[optB88-vdW//r2SCAN+rVV10] OH-terminated amorphous Al2O3 (7.2 OH nm⁻²), reaction O-H* + MoCl5 → O-MoCl4* + HCl at a full inhibitor layer of methanethiol (bound by MeSH + OH* → CH3S* + H2O; 4.5 per nm²), less one molecule per cell,, supercell area of 1.11 nm² (remark: not checked against measurements; one patch of a glass that a learned potential made; the slab has a lower form): reaction energy from the separated reactants to the separated products = -0.40 eV
[PBE0-D3(BJ)//ωB97X-D3(BJ)] gaseous SnH3(NHMe), name: trihydrido(methylamido)tin (remark: not checked against measurements): IE_v = 8.53 eV, ionization energy (adiabatic) = 7.83 eV
[ωB97X-D3(BJ)] gaseous RuF3Cl⁻, quartet, anion of: chlorotrifluororuthenium: highest Hirshfeld spin population among the fluorine atoms = 0.14, spin population (Hirshfeld) of the chlorine atom = 0.12
[ωB97M-V//ωB97X-D3(BJ)] e + AsH2(SiH3) → SiH3 + AsH2+ + 2e (dissociative ionization, gas phase) (remark: not checked against measurements): thermochemical reaction threshold ΔE(0 K) = 12.07 eV
[HSE] one added water molecule (whole or as two hydroxyls) in amorphous In-Zn oxide (In:Zn = 1:1), at a site beside a void where it rests at charge 0 as two hydroxyls, with O bonded to Zn at 1.95 Å, Zn at 2.12 Å, In at 2.15 Å, and O bonded to Zn at 2.01 Å, Zn at 2.14 Å, Zn at 2.23 Å (remark: a learned potential made the glass; not checked against measurements, and a related check on crystals missed; one site in one model; includes a lasting rearrangement of the glass): energy of the hydroxyl pair with respect to the undissociated molecule = -0.18 eV
[r2SCAN + Kubo-Greenwood on PBEsol geometries] Pd2Al3 in P-3m1, antisite disorder, long-range order parameter 0.75, where 1 is ordered and 0 random, atoms at rest, averaged over directions (remark: not checked against measurements): electrical resistivity in the T → 0 limit = 67.9 μΩ cm
[TASK on r2SCAN geometries] 3C-SiC (F-43m) with N on 0.926% of the C sites (4.5×10²⁰ cm⁻³), periodic array of neutral dopants, at the undoped r2SCAN lattice, no spin-orbit coupling (remark: not checked against measurements): scattering potential of the dopant for conduction electrons (product of cell volume and r.m.s. matrix element, wave vector change 1.44 Å⁻¹, 0.00 eV from the band edge) = 46 eV Å³
[RPBE on rescaled rev-vdW-DF2 geometries] one I-for-Al substitution 5.8 Å deep in RuAl(100) with Al termination (remark: the same calculation in rev-vdW-DF2 missed its lab check on pure metals): substitution energy of I for Al (I referenced to gas-phase HI minus ½ H2, Al to solid Al) = 3.73 eV
[ωB97M-V/SMD//B3LYP-D4] aqueous reaction H3PO4 + Si(OH)3(NHSi(OH)3) → Si(OH)3(NH2) + Si(OH)3(OP(O)(OH)2), purely implicit solvation in pure water, undissociated molecules at 1 M (remark: checked against only a few measurements): free-energy change ΔG from reactants to products at 25 °C = -34.0 kJ/mol, electronic energy change of the reaction = -31.4 kJ/mol
[r2SCAN+rVV10] OH-terminated amorphous HfO2 (6.7 OH nm⁻²), reaction [C6H13S]* + HfCl4 → Cl* + [C6H13S]HfCl3 at a full inhibitor layer of hexanethiol (bound by HexSH + OH* → C6H13S* + H2O; 4.2 per nm²), supercell area of 1.19 nm² (remark: not checked against measurements; in the adsorbed product the ligand only bridges to the surface; one patch of a glass that a learned potential made; other bonds change too): reaction energy before product desorption, relative to the separated reactants = -0.51 eV
[GGA-PBEsol] W5Si3 in I4/mcm, randomly placed Si atoms on W sites, 6.2 per 100 lattice sites, or 10% of the W sites: density of states at the Fermi level = 0.52 states/(eV atom)
[PBEsol on r2SCAN+rVV10 geometries] a (110) superlattice of perovskite SrTiO3 and BaTiO3, 1 and 3 cation planes in turn, stress-free, space group Pm, pseudocubic axes a ≤ b (remark: not checked against measurements): average BEC of Ti along a = 6.36 e, bb component of the Born effective charge tensor averaged over Ti sites = 6.36 e, average dynamical effective charge of titanium in the c direction = 6.56 e, average BEC of O along a = -3.04 e, bb component of the Born effective charge tensor averaged over O sites = -3.04 e, average dynamical effective charge of oxygen in the c direction = -3.10 e